Calculated properties

Si(100)-(2×1) passivated with one Cl per dimer atom (two per dimer), etch step (*Si)2(*SiCl)SiCl + Cl(g) → (*Si)2SiCl2 + *SiCl• (Cl• breaking the Si-Si dimer bond; biaxially strained by -2%), 1.14 nm² cell; HSE06-D3(BJ)//r²SCAN+rVV10 with a CCSD(T) cluster correction (remark: not checked against measurements; without the halogen atom's spin-orbit coupling); E_ads before reaction (negative = bound) -0.09 eV; ΔE from the separated reactants to the product -1.16 eV
β-Si3N4(0001) surface with 6.0 NH2/nm² and 6.0 NH/nm², reaction N-H* + Y(MeCp)3 → N-Y(MeCp)2* + MeCpH (first ligand exchange), 1.50 nm² cell; HSE06-D3(BJ)//r²SCAN+rVV10 with a ωB97M-V cluster correction (remark: not checked against measurements); adsorption energy E_ads of the reactant (negative = exothermic) -1.20 eV; overall reaction energy ΔE (isolated reactants → isolated products) 0.44 eV; ΔE (separated reactants → adsorbed products, before desorption) -0.15 eV; desorption energy of the gaseous byproduct 0.60 eV